hydroxylated MgO(111), with 13.1 bridging OH per nm², band of the bend of OH bonded to Hf and three Mg (the lower in wavenumber of 2 such; one mode per cell) at the reacting site after the step O-H* + HfCl4 → O-HfCl3* + HCl, simulation cell of 0.9 nm² by rev-vdW-DF2 (remark: not checked against measurements; the product may have lower forms) => infrared intensity I$_{⊥}$ (per cell, field perpendicular to the surface plane) 0.1 km/mol